Calculated properties

compound, space group, method, electron band mass [m0]
monoclinic zinc selenite (ZnSeO₃), P2₁/c, r2SCAN, 1.10
trigonal KHgScCl₆, P3̄1c, r2SCAN+rVV10, 1.60
orthorhombic Al(SeH)Se, Pma2, r2SCAN+rVV10, 0.80
monoclinic C₈H₁₄O₆, P2₁, r2SCAN+rVV10, 1.40
tetragonal Cs₂OsBr₂Cl₄, I4/mmm, r2SCAN+rVV10, 15.00
ReBr4, C2/m, r2SCAN+rVV10, 3.20
rhombohedral germanium oxide (GeO₂), R32, r2SCAN, 0.49
GaUCl6, C2/m, r2SCAN+rVV10, 9.70
Sr2CaIrO6, P21/c, r2SCAN, 1.20
ruarsite (RuAsS), -, r2SCAN, 1.50
orthorhombic trichloromethane (CHCl₃), Pnma, r2SCAN+rVV10, 1.50
trigonal CsSrBiBr₆, P312, r2SCAN+rVV10, 1.00
Cs2OsBrCl5, I4mm, r2SCAN+rVV10, 4.70
monoclinic K₃Ho₂YSe₆, C2/m, r2SCAN+rVV10, 0.52
monoclinic RaIrCl₆, C2/c, r2SCAN+rVV10, 22.00
monoclinic C₂H₆CsNO₄S₂, P2₁/c, r2SCAN+rVV10, 0.57
Ag3SeF, P21/c, r2SCAN, 0.17
Tl4Pm3YS8, R-3m, r2SCAN+rVV10, 1.10
Sr3In2N4, C2/c, r2SCAN, 0.20
tetragonal LaAcPa₂O₈, I4̄m2, r2SCAN, 2.80
triclinic C₁₈H₂₁N, P1̄, r2SCAN+rVV10, 14.00
orthorhombic Rb₂LiSbS₄, Fddd, r2SCAN+rVV10, 0.62
Li2SrMnCl8, P-1, r2SCAN+U+rVV10, 13.00
Na6OSe2, P-3m1, r2SCAN, 0.26
trigonal NiPdV₂O₈, P3̄m1, r2SCAN+U, 6.10
trigonal Tl₂Bi₂SnO₆, P3̄, r2SCAN+rVV10, 0.51
Zn4OF6, P42/nmc, r2SCAN, 0.41
LiGaCl4, I-4, r2SCAN+rVV10, 0.68
orthorhombic Sc₂TeS₂, Immm, r2SCAN+rVV10, 0.66
orthorhombic BaSrZnP₂, Cmc2₁, r2SCAN+rVV10, 0.37
monoclinic C₈H₁₀N₂O₃, Cc, r2SCAN+rVV10, 4.40
tetragonal CeCuOS, P4/nmm, r2SCAN, 1.30